DFT results

formula, symmetry, theory, result
CuIn₂S₄, "Imma, orthorhombic", r2SCAN, electron band mass 1.40 m₀
Tm₂GeI₂, "R-3m, rhombohedral", r2SCAN+rVV10, valence-band separation Ev1 − Ev2 0.00 eV
Pt₂Ag₃, "Pm, monoclinic", r2SCAN, average Bader volume per Pt atom 17.6 Å³; average Bader volume per Ag atom 15.5 Å³
HgWO₃F₂, "P2₁/m, monoclinic", r2SCAN, valence-band separation Ev1 − Ev2 0.00 eV
C₃H₁₂CuN₂O₉S, "P-1, triclinic", r2SCAN+rVV10, depth of the opposite-spin VBM below the overall VBM 0.56 eV; onset of opposite-spin states above the bottom of the conduction band 2.47 eV
Cs₂PuSe₃, "C2/c, monoclinic", r2SCAN+rVV10, Cs 5p orbital occupancy per atom 6.0; centre of gravity of the occupied Cs 5p states with respect to the top of the valence band -8.29 eV; Pu 6d orbital occupancy per atom 2.5; Pu 5f orbital occupancy per atom 5.0; centre of gravity of the occupied Pu 5f states with respect to the top of the valence band -1.47 eV; Se 4p orbital occupancy per atom 4.7
LaRh₂Sn, "R-3m, rhombohedral", r2SCAN, Sn 5s orbital occupancy per atom 1.3; occupied Sn 5s band center relative to the Fermi level -8.22 eV; Sn 5p orbital occupancy per atom 2.7; occupied Sn 5p band center relative to the Fermi level -3.25 eV
V₁₃Al₃, "Amm2, orthorhombic", r2SCAN, average Bader charge of V 0.07 e; average Bader charge of Al -0.31 e
Ti2NiPd6, Fmmm, r2SCAN, "ħω_p (intraband, unscreened) 3.58 eV; minimum principal-axis bare plasma energy ħω_p,min 3.15 eV; lowest plasmon energy 9.30 eV; solar energy absorption of an opaque layer 39 %; fraction of daylight transmitted by a 10-nm-thick film 15 %; width of the hyperbolic region 0.00 eV"
La₅PTe₄, "I4/mmm, tetragonal", r2SCAN+rVV10, average Bader volume per La atom 24.4 Å³; average Bader volume per P atom 36.1 Å³; average Bader volume per Te atom 41.7 Å³
C₁₅H₂₃NO₅, "P1, triclinic", r2SCAN+rVV10 shifted to the HSE06 gap, calculated E_onset − Eg 0.02 eV; direct-transition absorption onset at α = 10 × 10⁴ cm⁻¹ 3.21 eV; 589 nm absorption coefficient due to k-conserving transitions 0.00 per μm; ideal solar cell efficiency for a 0.5 μm thick absorber with direct absorption only 2.7 %
LaNb(PO₄)₂(SO₄), "Cc, monoclinic", r2SCAN, effective mass of electrons along the crystallographic c axis 3.1 m₀; me* along b 7.8 m₀
Rb₄InNp₃S₈, "R-3m, rhombohedral", r2SCAN+rVV10, magnetic moment 0.75 μ_B/atom
Cs3Cr2I9, P63/mmc, r2SCAN+U+rVV10, ∂Eg/∂p -82.2 meV/GPa; calculated volume deformation potential of the band gap aV 1.13 eV; calculated volume deformation potential of the minimum direct band gap 0.98 eV; volume scaling exponent of the magnetic moment 0.14; hydrostatic bulk modulus 13.7 GPa
ZrTi2H4, Fd-3m, r2SCAN, Zr 4d orbital occupancy per atom 3.1; occupied Zr 4d band center relative to the Fermi level -1.54 eV; Ti 3d orbital occupancy per atom 3.0; occupied Ti 3d band center relative to the Fermi level -1.80 eV; H 1s orbital occupancy per atom 1.2; occupied H 1s band center relative to the Fermi level -5.92 eV
Tl₅SbS₆, "C2/m, monoclinic", r2SCAN+rVV10, E_f -0.34 eV/atom